Computed values

Within HSE06, a defect pair of tungsten at the hafnium position and lutetium at the hafnium position in m-HfO₂ (ground-state configuration in each charge state) (remark: not checked against measurements) is found to have a transition level above valence band (+1/0) of 3.04 eV, a pressure coefficient of the transition level's height above the valence band (+1/0) of 5 meV/GPa and a pressure coefficient of the transition level's depth below the conduction band (+1/0) of -5 meV/GPa.
Interstitial N in MgZn3Se4 (P-43m) (an ordered alloy) was studied in DD-RSH-CAM (remark: a lower state may be missing; this method missed its lab check), where its transition level above valence band (+1/0) equals 1.07 eV, its transition level below conduction band (+1/0) equals 2.30 eV, its transition level above valence band (0/-1) equals 2.28 eV and its transition level below conduction band (0/-1) equals 1.09 eV.
A defect pair of a hydrogen interstitial and zinc at the aluminum position in sapphire (Al₂O₃) (total spin moment of 1 μB in the -1 charge state and 0 μB in the -2 charge state) was studied in HISS (remark: one charge is never the lowest (negative U); the pair isn't bound at some charges; this method missed its lab check), where its transition level above valence band (-1/-2) equals 5.90 eV and its transition level below conduction band (-1/-2) equals 3.55 eV.
Within r2SCAN with HSE06 band edges, arsenic at the zinc position in S₃SeZn₄ (P4̄3m, no. 215) (atomically ordered alloy) (remark: a charge may not be stable; the host's gap may be too narrow) is found to have a transition level above valence band (+2/+1) of 0.21 eV and a transition level below conduction band (+2/+1) of 2.83 eV.
Within r2SCAN with HSE06 band edges, Pd on Al's site in GaAl7N8 (Cm) (an ordered alloy, on the 2a site with 4 N neighbours at a mean 1.90 Å) (remark: less sure for a partly filled d or f shell; the host's gap may be too narrow) is found to have a transition level above valence band (-1/-2) of 3.66 eV and a transition level below conduction band (-1/-2) of 1.57 eV.
Within DD-r2SCAN, a defect pair of an oxygen-site vacancy and zirconium at the yttrium position in C-type O₃Y₂ (ground-state configuration in each charge state) (remark: not checked against measurements) is found to have a transition level above valence band (+1/0) of 5.67 eV, a pressure coefficient of the transition level's height above the valence band (+1/0) of 17 meV/GPa and a pressure coefficient of the transition level's depth below the conduction band (+1/0) of 12 meV/GPa.
Within r2SCAN+rVV10, free-standing 2H-WS₂ monolayer with Se replacing one S atom and a neighbouring S atom missing from the same plane (remark: such values missed their lab check) is found to have a transition level above valence band (0/-1) of 1.79 eV, a transition level below conduction band (0/-1) of 0.18 eV and a transition level relative to the vacuum level (0/-1) of -4.16 eV.
Within r2SCAN with HSE06 band edges, a manganese interstitial in A-La₂O₃ (remark: a lower state may be missing; less sure for a partly filled d or f shell; r2SCAN misplaces the host's 4f levels; the host's gap may be too narrow) is found to have a transition level above valence band (-1/-2) of 4.71 eV, a transition level below conduction band (-1/-2) of 0.57 eV, a transition level above valence band (-2/-4) of 4.89 eV and a transition level below conduction band (-2/-4) of 0.39 eV.
Silicon at the cadmium position in zinc blende CdTe was studied in G0W0@r2SCAN + r2SCAN+rVV10 relaxation energies (remark: spin-orbit coupling matters here, and is left out; a charge may not be stable; not converged with the cell's size; not checked against measurements), where its transition level above valence band (+2/+1) equals 1.09 eV and its transition level above valence band (+1/0) equals 1.25 eV.
Within r²SCAN, a defect pair of substitutional tellurium and substitutional aluminum in diamond cubic Si (ground-state configuration in each charge state) is found to have a transition level above valence band (+1/0) of 0.72 eV, a pressure coefficient of the transition level's height above the valence band (+1/0) of -9 meV/GPa and a pressure coefficient of the transition level's depth below the conduction band (+1/0) of -8 meV/GPa.
Within r2SCAN+rVV10, substitutional defect Si_S in an unsupported GaS sheet one monolayer thick (remark: such values missed their lab check) is found to have a transition level above valence band (+2/+1) of -0.69 eV, a transition level below conduction band (+2/+1) of 3.49 eV, a transition level relative to the vacuum level (+2/+1) of -7.18 eV, a transition level above valence band (+1/0) of 0.04 eV, a transition level below conduction band (+1/0) of 2.77 eV and a transition level relative to the vacuum level (+1/0) of -6.46 eV.
Within HSE06, titanium at the aluminum position in rhombohedral perovskite AlLaO₃ (ground-state configuration in each charge state) (remark: not checked against measurements) is found to have a transition level above valence band (+1/0) of 4.06 eV.
free-standing 1T-HfSe₂ monolayer with As at the Se site was studied in HSE06 (remark: depends on the cell's size; one charge is never the lowest in HSE06 (negative U); such values missed their lab check), where its transition level above valence band (+1/0) equals 0.33 eV, its transition level below conduction band (+1/0) equals 1.03 eV and its transition level relative to the vacuum level (+1/0) equals -5.81 eV.
Zirconium at the magnesium position in MgSe₂Zn (P4̄m2, no. 115) (atomically ordered alloy) was studied in r2SCAN+rVV10 with HSE06 band edges (remark: less sure for a partly filled d or f shell; the host's gap may be too narrow), where its transition level above valence band (+2/+1) equals 1.60 eV, its transition level below conduction band (+2/+1) equals 1.35 eV, its transition level above valence band (+1/0) equals 2.58 eV and its transition level below conduction band (+1/0) equals 0.36 eV.
Within r²SCAN, the nitrogen–vacancy centre in cubic diamond (C) (total spin moment of 2 μB in the -1 charge state and 1 μB in the -2 charge state) (remark: this method missed its lab check) is found to have a transition level above valence band (-1/-2) of 4.31 eV and a transition level below conduction band (-1/-2) of 0.05 eV.
a vacancy of Sn beside an adatom of H in free-standing monolayer 1T-SnS2 was studied in dielectric-dependent range-separated hybrid r2SCAN (remark: a charge is only barely stable; such values missed their lab check), where its transition level above valence band (-1/-2) equals 3.56 eV, its transition level below conduction band (-1/-2) equals 0.02 eV and its transition level relative to the vacuum level (-1/-2) equals -4.46 eV.
Within HSEsol, a defect pair of a gallium-on-arsenic antisite defect and copper at the gallium position in zinc blende AsGa (ground-state configuration in each charge state) is found to have a transition level above valence band (-1/-2) of 0.62 eV, a pressure coefficient of the transition level's height above the valence band (-1/-2) of 12 meV/GPa and a pressure coefficient of the transition level's depth below the conduction band (-1/-2) of 98 meV/GPa.
Within r²SCAN, a defect pair of interstitial gallium and magnesium at the gallium position in beta-Ga₂O₃ (ground-state configuration in each charge state) (remark: one charge would lose its carrier to a band; not checked against measurements) is found to have a transition level above valence band (+2/0) of 3.27 eV, a pressure coefficient of the transition level's height above the valence band (+2/0) of 40 meV/GPa and a pressure coefficient of the transition level's depth below the conduction band (+2/0) of 5 meV/GPa.
Within HSE06, Sn adatom on free-standing monolayer phosphorene (remark: such values missed their lab check) is found to have a transition level above valence band (+1/0) of 0.69 eV, a transition level below conduction band (+1/0) of 0.91 eV, a transition level relative to the vacuum level (+1/0) of -4.77 eV, a transition level above valence band (0/-1) of 1.92 eV, a transition level below conduction band (0/-1) of -0.32 eV and a transition level relative to the vacuum level (0/-1) of -3.54 eV.
Within r2SCAN with HSE06 band edges, interstitial N in cubic Sc2O3 (Ia-3) (remark: a lower state may be missing; the host's gap may be too narrow) is found to have a transition level above valence band (+3/+2) of 0.79 eV, a transition level below conduction band (+3/+2) of 4.90 eV, a transition level above valence band (0/-1) of 2.77 eV and a transition level below conduction band (0/-1) of 2.93 eV.
Within HSE06, a defect pair of a fluorine interstitial and nitrogen at the oxygen position in alpha-quartz O₂Si (P3₂21, no. 154) (total spin moment of 1 μB in the +1 charge state and 0 μB in the 0 charge state) is found to have a transition level above valence band (+1/0) of 1.70 eV and a transition level below conduction band (+1/0) of 6.12 eV.
La on C's site in Si2CN4 (Aea2) was studied in r2SCAN with HSE06 band edges (remark: less sure for a partly filled d or f shell; an unsure finite-size correction; the host's gap may be too narrow; this method missed its lab check), where its transition level above valence band (+3/+2) equals 1.16 eV and its transition level below conduction band (+3/+2) equals 4.62 eV.
A palladium interstitial in O₆Pb₂TiZr (R3m, no. 160) was studied in DD-RSH-CAM (remark: a lower state may be missing; less sure for a partly filled d or f shell; this method missed its lab check), where its transition level above valence band (+1/0) equals 3.11 eV and its transition level below conduction band (+1/0) equals 1.31 eV.
Nitrogen at the oxygen position in anatase O₂Ti (total spin moment of 1 μB in the +6 charge state and 0 μB in the +5 charge state, with a metastable structure in the +6 charge state) was studied in r²SCAN (remark: it has rearranged away from the named sites; one charge is never the lowest (negative U); an unsure charge correction; one charge would lose its carrier to a band; the host itself traps this carrier about as well; this method missed its lab check), where its transition level above valence band (+6/+5) equals -0.20 eV and its transition level below conduction band (+6/+5) equals 2.72 eV.
C on Si's site next to a vacancy of Ge in zinc-blende SiGe (F-43m) (an ordered alloy, net spin 0 μB at charge 0 and 1 μB at charge -1) was studied in DD-r2SCAN (remark: the same atoms are lower as another defect; the spin is unsure; may be a broken-symmetry spin state), where its transition level above valence band (0/-1) equals 0.46 eV and its transition level below conduction band (0/-1) equals 0.64 eV.
Within r2SCAN+rVV10 + SOC, Co_Mo with adjacent adsorbed H in monolayer 2H-MoS₂ without substrate (remark: such values missed their lab check) is found to have a transition level above valence band (+2/+1) of -0.68 eV, a transition level below conduction band (+2/+1) of 2.41 eV, a transition level relative to the vacuum level (+2/+1) of -6.81 eV, a transition level above valence band (+1/0) of 0.28 eV, a transition level below conduction band (+1/0) of 1.45 eV and a transition level relative to the vacuum level (+1/0) of -5.85 eV.
Within DD-RSH-CAM, P on Al's site in Al4Sb3As (P-43m) (an ordered alloy) (remark: spin-orbit coupling matters here, and is left out) is found to have a transition level above valence band (+2/+1) of 0.31 eV, a transition level below conduction band (+2/+1) of 1.16 eV, a transition level above valence band (+1/0) of 0.66 eV and a transition level below conduction band (+1/0) of 0.81 eV.
Within DD-RSH-CAM, magnesium at the germanium position in α-quartz GeO₂ (remark: the host's gap may be too wide) is found to have a transition level above valence band (0/-1) of 4.04 eV and a transition level below conduction band (0/-1) of 4.34 eV.
Phosphorus at the sulfur position in cubic SZn (total spin moment of 1 μB in the 0 charge state and 0 μB in the -1 charge state) was studied in DD-r2SCAN, where its transition level above valence band (0/-1) equals 1.07 eV and its transition level below conduction band (0/-1) equals 2.87 eV. Experiment gives SZn (phase not stated) a defect level above the valence band of 550 meV (for P, acceptor).
A defect pair of interstitial oxygen and hafnium at the indium position in GaInO₄Zn (P2/m, no. 10) (cation-ordered model, 6-fold O-coordinated In site, mean neighbour distance 2.19 Å, spin moment 0 μB at charge +1 and 1 μB at charge 0, higher-energy local minimum at charge +1) was studied in DD-r2SCAN (remark: one charge is never the lowest (negative U)), where its transition level above valence band (+1/0) equals 2.91 eV and its transition level below conduction band (+1/0) equals 1.17 eV.
Within DD-r2SCAN, a defect pair of a gallium-site vacancy and magnesium at the gallium position in alpha-GaN (total spin moment of 0 μB in the 0 charge state and 1 μB in the -1 charge state, with a metastable structure in the -1 charge state) is found to have a transition level above valence band (0/-1) of 2.02 eV and a transition level below conduction band (0/-1) of 1.67 eV.
Within r2SCAN with HSE06 band edges, platinum at the silicon position in HfO₄Si (I4₁/amd, no. 141) (remark: spin-orbit coupling matters here, and is left out; less sure for a partly filled d or f shell; the host's gap may be too narrow) is found to have a transition level above valence band (-1/-2) of 4.21 eV and a transition level below conduction band (-1/-2) of 3.04 eV.